Calculated properties

LiZnFeF6 (space group P321); HSE06; calculated bandgap energy: 5.13 eV